Q: What does r2SCAN meta-GGA give for an C guest atom in an interstitial hole of the asymmetric 86° (8 9̄ 1 5)/(4 3̄ 1̄ 1̄5) grain boundary of A3 (hcp) Ru (ML-potential energy ranking 44 of 84 (1 = lowest energy), solute loading 0.97 atoms per nm²)?
A: The shortest C-Ru distance is 1.93 Å, the Bader charge of the C solute is -0.81 e and the Voronoi volume of the C solute is 9.1 Å³.